r2SCAN run on triclinic Zr3Sc4O12(1-20) slab in P-1, No. 2 finished: surface energy = 1.2 J m-2
r2SCAN, against HSE06's band edges run on monoclinic Au3LaO6 in P21/m, No. 11, N_O defect finished: defect donor level below the conduction band edge = 1.80 eV, acceptor ionisation energy (EA − EV) = 2.37 eV, min(ET − EV, EC − ET) for the deepest defect level = 1.32 eV, acceptor PL peak energy = 2.01 eV, classical barrier for nonradiative carrier capture = 2.88 eV